Simulation summary

MgCdZn2O4 [Cm], (010) surface, 6.7 Å film | GGA-PBEsol | surface energy: 0.99 J/m²
TaV [Cmmm], (100) surface, 6.4 Å film | DFT-LDA (remark: doubtful: it includes the strain energy of another functional's geometry) | surface energy: 2.97 J/m²
rhombohedral PdPtK4(11-20) [No. 166], 10.7 Å film | GGA-PBEsol | surface energy: 0.24 J/m²
cubic TiSi(1 1 0) [No. 225], 7.2 Å film | SevenNet-0 (machine-learned potential) | surface energy: 1.62 J/m²
cubic PbCoNb(1 1 0) [No. 216], 6.3 Å film | GGA-PBE | surface energy: 1.86 J/m²
rock-salt HfN [Fm-3m], (001) surface, 6.7 Å film | GGA-PBEsol | surface energy: 1.72 J/m²
orthorhombic Si2CGe(1 0 0) [No. 31], 10.2 Å film | PW91 (remark: doubtful: it includes the strain energy of another functional's geometry) | surface energy: 0.87 J/m²
hexagonal CuBi(11-20) [No. 194], 11.1 Å film | MACE-MPA-0 (machine-learned potential) | surface energy: 0.52 J/m²
cubic Li2S(1 1 1), 9.9 Å film | GGA-PBEsol | surface energy: 0.38 J/m²
tetragonal PdSi(1 0 1) [No. 129], 11.3 Å film | SevenNet-0 (machine-learned potential) | surface energy: 0.98 J/m²
orthorhombic CoFe3B2(1 1 0) [No. 42], 3.6 Å film | MACE-MPA-0 (machine-learned potential) | surface energy: 2.68 J/m²
CoFe [Cmmm], (010) surface, 12.1 Å film | EAM (force field) | surface energy: 1.77 J/m²
antifluorite K2PtCl6 [Fm-3m], (110) surface, 10.3 Å film | GGA-PBEsol | surface energy: 0.11 J/m²
B2 AgSc(1 1 0) [No. 221], 12.2 Å film | GGA-PBE | surface energy: 1.10 J/m²
trigonal ZnCdO2(11-20) [No. 156], 3.4 Å film | GGA-PBEsol (remark: doubtful: it includes the strain energy of another functional's geometry) | surface energy: 0.82 J/m²
tetragonal NbTiO4(1 0 0) [No. 119], 7.8 Å film | GGA-PBEsol | surface energy: 0.67 J/m²
tetragonal ZrSiO4(1 1 0) [No. 141], 9.4 Å film | GGA-PBE (remark: doubtful: it includes the strain energy of another functional's geometry) | surface energy: 1.06 J/m²
hexagonal LiNa2SbO4(11-20) [No. 187], 9.0 Å film | GGA-PBE (remark: doubtful: it includes the strain energy of another functional's geometry) | surface energy: 0.30 J/m²
orthorhombic Ti2N2O(0 1 0) [No. 36], 9.0 Å film | GGA-PBEsol | surface energy: 1.42 J/m²
monoclinic GeSiO4(0 1 0) [No. 14], 6.5 Å film | PET-OMAD-S (machine-learned potential) | surface energy: 1.13 J/m²
monoclinic V2CdO6(0 1 0) [No. 12], 5.4 Å film | SCAN (remark: doubtful: it includes the strain energy of another functional's geometry) | surface energy: 0.51 J/m²
GaSb(1 1 0), 17.6 Å film | DFT-LDA (remark: doubtful: it includes the strain energy of another functional's geometry) | surface energy: 0.66 J/m²
hexagonal FeNi(11-20) [No. 187], 4.9 Å film | GGA-PBEsol | surface energy: 2.63 J/m²
rhombohedral SnSb2S2Te2(10-11) [No. 166], 10.6 Å film | PET-OMAD-S (machine-learned potential) | surface energy: 0.21 J/m²
orthorhombic SnSiO4(1 1 0) [No. 20], 5.1 Å film | GGA-PBEsol | surface energy: 0.38 J/m²
orthorhombic TiWO4(0 1 0) [No. 65], 13.7 Å film | r2SCAN meta-GGA | surface energy: 0.95 J/m²
B2 NiAl(1 1 0), 4.1 Å film | PET-OMat-S (machine-learned potential) | surface energy: 1.61 J/m²
trigonal HgCdTe2(11-20) [No. 156], 9.2 Å film | AM05 | surface energy: 0.19 J/m²
tetragonal CdHf(1 1 0) [No. 129], 4.3 Å film | GGA-PBEsol | surface energy: 1.46 J/m²
monoclinic ZrHfO4(0 1 0) [No. 11], 3.6 Å film | GGA-PBEsol (remark: doubtful: it includes the strain energy of another functional's geometry) | surface energy: 0.97 J/m²
orthorhombic MoWN2(1 0 0) [No. 44], 4.3 Å film | GGA-PBE (remark: doubtful: it includes the strain energy of another functional's geometry) | surface energy: 2.02 J/m²
D022 Pd3Nb(1 0 0), 5.9 Å film | r2SCAN meta-GGA (remark: doubtful: it includes the strain energy of another functional's geometry) | surface energy: 2.26 J/m²